First-principles data

Interstitial Pt in alpha-quartz silica (P3_221) (total magnetic moment 0 μB for q = 0 and 1 μB for q = -1) was studied in HISS (remark: one charge is never the lowest (negative U)), where its configuration coordinate displacement ΔQ for the 0/-1 transition equals 10.63 amu^½ Å and its ΔR_max between charge states 0 and -1 equals 0.61 Å.